{"formula": "tetragonal Zr2Nb (100)", "sg": "P4/nmm", "case": "8.3 Å slab", "xc": "PBEsol", "near-Fermi-level density of states (DOS, window half-width ≈ 0.2 eV) [states/eV per atom]": 1.404}
{"formula": "monoclinic Y2Pd2Cu3 (100)", "sg": "C2/m", "case": "13.3 Å slab", "xc": "LDA", "remark": "doubtful: it includes the strain energy of another functional's geometry", "surface energy per unit area [J/m^2]": 1.7}
{"formula": "epsilon-FeSi", "xc": "PBEsol+DMFT", "largest local d moment surviving at long times in the paramagnet [Bohr magnetons]": 0.275, "largest instantaneous d-electron local moment [Bohr magnetons]": 1.603}
{"formula": "pyrite-type PtP2", "sg": "Pa-3", "case": "H_i^{×}, in the phosphorus-rich limit, using a cell of 24 atoms", "xc": "r²SCAN", "formation energy E_f [eV]": 2.1}
{"formula": "monoclinic InSbS", "sg": "C2/m", "case": "2D slab, 4 layers thick", "xc": "HSE06+D3", "theoretical minimum vertical band gap [eV]": 1.995, "hole effective mass mh* harmonically averaged over directions [m₀]": 3.558}
{"formula": "monoclinic Ba2Cu2Cd2S5", "sg": "C2/m", "case": "Zn_Cu, 1/6 substitution", "xc": "r2SCAN+rVV10", "ΔE_sub [eV]": 0.4}
{"formula": "monoclinic Mg2La8In", "sg": "C2/m", "xc": "PET-OMat-S (machine-learned potential)", "atomic volume [Å^3/atom]": 34}
{"formula": "Ba4Ag2N", "case": "(010)-cut slab, thickness: approx. 12 Å, indexing: ordered cell, substitution: Ca for outermost Ba", "xc": "r²SCAN", "near-Fermi-level density of states (DOS, window half-width ≈ 0.2 eV) [states/eV per atom]": 0.786}
{"formula": "tetragonal NbV4W5", "sg": "P4/mmm", "xc": "LDA", "theoretical band gap [eV]": 0.0}
{"formula": "hexagonal TiPo (10-10)", "sg": "P6_3/mmc", "case": "9.7 Å slab", "xc": "r²SCAN", "mean NN distance [Å]": 2.759, "film thickness measured between the outermost atomic centers [Å]": 8.592, "minimum interatomic distance [Å]": 2.678}
{"formula": "monoclinic InAu2SnBi", "sg": "C2/m", "xc": "r²SCAN", "atomic volume [Å^3/atom]": 25}
{"formula": "triclinic Cu2As2ClF9", "sg": "P1", "case": "two solute atoms near each other", "xc": "rVV10", "remark": "not the ground state", "net μ_spin per cell [Bohr magnetons]": 4, "highest spin moment of any atom [Bohr magnetons]": 0.727, "pair binding energy (negative = bound) [eV]": 0.035}
{"formula": "tetragonal MnNi2Al3 (110)", "sg": "P4/mmm", "case": "5.9 Å slab", "xc": "MACE-MPA-0 (machine-learned potential)", "surface energy per unit area [J/m^2]": 1.6}
{"formula": "tetragonal Pd12AuSn3", "sg": "P4/mmm", "xc": "PBEsol", "near-Fermi-level density of states (DOS, window half-width ≈ 0.4 eV) [states/eV per atom]": 0.724}
{"formula": "monoclinic Cd4Hg6Se4Te5S", "sg": "Pm", "xc": "Stillinger-Weber (force field)", "speed of sound (shear waves, polycrystal) [km/s]": 1.642, "θD^el [K]": 175.4}
{"formula": "orthorhombic BaMgAl2Si (010)", "sg": "Imm2", "case": "9.2 Å slab", "xc": "PBEsol", "remark": "doubtful", "near-Fermi-level density of states (DOS, window half-width ≈ 0.2 eV) [states/eV per atom]": 0.586}
{"formula": "tetragonal MgLi2SiSe4", "sg": "I-42m", "xc": "PBEsol", "remark": "doubtful", "electron effective mass m* [m₀]": 0.23}
{"formula": "tetragonal SrMnNiGe2", "sg": "I-4m2", "xc": "PBEsol", "incompressibility [GPa]": 74}
{"formula": "tetragonal Ti5Ta3N4", "sg": "P4mm", "case": "C_N (site 4 of 4), 1/16 substitution", "xc": "PBEsol", "remark": "doubtful: the cells may differ in a second way, such as a distortion that only some of them made, so their differences needn't come from the stated change", "ΔE_sub [eV]": 0.6}
{"formula": "monoclinic Ba2MgAl2As4 (010)", "sg": "C2/m", "case": "8.1 Å slab", "xc": "HSE12", "theoretical band gap [eV]": 0.9}
{"formula": "trigonal PdAs2O6 (11-20)", "sg": "P-31m", "case": "9.8 Å slab", "xc": "r²SCAN", "EA [eV]": 6.4}
{"formula": "cubic HfZrMoZn", "sg": "F-43m", "xc": "PET-OMAD-S (machine-learned potential)", "incompressibility [GPa]": 138}
{"formula": "trigonal RaSb2O6", "sg": "P-31m", "xc": "LDA", "remark": "doubtful: it includes the strain energy of another functional's geometry", "E_form [eV atom⁻¹]": -2.2}
{"formula": "tetragonal IrInO4 (110)", "sg": "I4_1md", "case": "7.0 Å slab", "xc": "MACE-MPA-0 (machine-learned potential)", "surface energy per unit area [J/m^2]": 0.9}